First-principles data

zinc blende SnGe, -0.75% isotropic strain within the (110) plane / DFT (PBEsol) / mean density of states in a window of roughly ±0.2 eV centred on E$_F$ 0.044 states/eV per atom / E$_{strained}$ − E$_{unstrained}$ 1.208 meV/atom / mean in-plane stress σ$_∥$ (positive = tensile) -0.806 GPa
O1-nickel(IV) oxide, uniaxial [1$\bar{1}$00] strain of -0.8% / vdW-DF2 (remark: doubtful: it relaxed to a cell whose proportions differ from the given one's by over 8%; without LO-TO splitting) / highest Γ-point phonon frequency 598 cm^-1
NaLi2AgI4 in I-42m, -4.5% uniaxial strain along [110], other dimensions held / hybrid DFT (HSE06) / calculated lowest direct band-gap energy E$_{dir}$ 4.183 eV
CaGeN in P4/nmm, uniaxially strained by +3% along [001], zero transverse strain / DFT (PBEsol) / mean density of states in a window of roughly ±0.2 eV centred on E$_F$ 0.178 states/eV per atom / E$_{strained}$ − E$_{unstrained}$ 10.99 meV/atom / uniaxial stress (tension positive) 7.067 GPa
TiZrGe$_2$O$_8$ in Immm / DFT (LDA) / calculated lowest direct band-gap energy E$_{dir}$ 1.419 eV
Zn$_5$Se$_3$STe in Cm / CHGNet 0.3.0 (machine-learned potential) / atomic volume 24.1 Å³ per atom
lithium platinate (Li$_2$PtO$_3$) in C2/m / r²SCAN+D3(BJ) / low-frequency dielectric constant 16.0
BiAg$_3$S$_4$ in C2/m / MACE-MPA-0 (machine-learned potential) (remark: doubtful: the cell is unstable against strain in DFT) / bulk modulus B$_0$ 53 GPa